Simulation summary

r2SCAN run on BiGeTe4 (space group P-3m1), (0001) surface finished: surface energy per unit area = 0.05 J/m^2
r2SCAN run on Ga4B39N32 (space group P-3m1), (0001) surface finished: surface energy per unit area = 0.06 J/m^2
r2SCAN run on Sn3In3Li2 (space group P-3m1), (0001) surface finished: surface energy per unit area = 0.46 J/m^2
r2SCAN run on ordered InSe0.5S0.5 (space group R3m), (0001) surface finished: surface energy per unit area = 0.03 J/m^2
r2SCAN run on Ti3Sm4O12 (space group R-3), (0001) surface finished: surface energy per unit area = 1.08 J/m^2
r2SCAN run on L12 Al3Mg, (221) surface finished: surface energy per unit area = 0.92 J/m^2
r2SCAN run on Li2CuAs (space group P63/mmc), (0001) surface finished: surface energy per unit area = 0.41 J/m^2
r2SCAN run on MgNaCl3 (space group Pnma), (101) surface finished: surface energy per unit area = 0.30 J/m^2
r2SCAN run on Hg2As3P (space group P21), (111) surface (remark: may be polar) finished: surface energy per unit area = 0.40 J/m^2
r2SCAN run on CuBiOSe (space group P4/nmm), (100) surface finished: surface energy per unit area = 0.49 J/m^2
PBEsol run on ZnIr5NiLi3 (space group Cm), (001) surface, spin polarization neglected finished: surface energy per unit area = 1.97 J/m^2
r2SCAN run on Ti5Si4 (space group Pnma), (031) surface finished: surface energy per unit area = 2.07 J/m^2
r2SCAN+rVV10 run on Nd2BiO2 (space group P-3m1), (10-10) surface finished: surface energy per unit area = 1.10 J/m^2
r2SCAN+rVV10 run on MoSe2 (space group P63mc), (10-10) surface finished: surface energy per unit area = 1.64 J/m^2
r2SCAN run on KBa3Mn6Ga2As8 (space group P-3m1), (10-11) surface finished: surface energy per unit area = 0.87 J/m^2
r2SCAN+rVV10 run on Bi2PbTe2S2 (space group R-3m), (0001) surface finished: surface energy per unit area = 0.15 J/m^2
PBEsol run on α-Cr2Zr, (111) surface, spin polarization neglected finished: surface energy per unit area = 3.02 J/m^2
r2SCAN run on AlGaMgO4 (space group Imma), (001) surface (remark: may be polar) finished: surface energy per unit area = 2.26 J/m^2
r2SCAN run on AlBe3PSe3 (space group Pmc21), (100) surface finished: surface energy per unit area = 0.43 J/m^2
r2SCAN+rVV10 run on CaSb2S4 (space group C2/m), (101) surface finished: surface energy per unit area = 0.26 J/m^2
PBEsol run on ThAlGa3BaN6 (space group P1), (100) surface finished: surface energy per unit area = 1.12 J/m^2
r2SCAN run on AlV2C MAX phase (space group P63/mmc), (10-10) surface finished: surface energy per unit area = 2.31 J/m^2
r2SCAN run on AlMg2CuS4 (space group Pmn21), (010) surface finished: surface energy per unit area = 0.61 J/m^2
r2SCAN run on ordered Ga0.5Al0.5P (space group Cm), (010) surface finished: surface energy per unit area = 0.86 J/m^2
r2SCAN+rVV10 run on ordered In0.2Al0.8As (space group I-4m2), (100) surface finished: surface energy per unit area = 0.91 J/m^2
r2SCAN run on ordered Ta0.5Nb0.5N (space group Pm), (010) surface finished: surface energy per unit area = 2.71 J/m^2
r2SCAN run on half-Heusler NiLuSb (space group F-43m), (111) surface, spin polarization neglected (remark: may be polar) finished: surface energy per unit area = 1.70 J/m^2
r2SCAN run on Ti4O5N2 (space group P-1), (011) surface finished: surface energy per unit area = 1.08 J/m^2
r2SCAN run on WO3 (space group P6), (12-30) surface (remark: may be polar) finished: surface energy per unit area = 0.96 J/m^2
r2SCAN run on Mg2Ca3O2N2 (space group R-3m), (10-17) surface finished: surface energy per unit area = 0.92 J/m^2
r2SCAN+rVV10 run on Sn3Ag3Ge2P6 (space group I-43m), (110) surface finished: surface energy per unit area = 0.95 J/m^2
r2SCAN run on zincospiroffite (Zn2Te3O8), (110) surface finished: surface energy per unit area = 0.40 J/m^2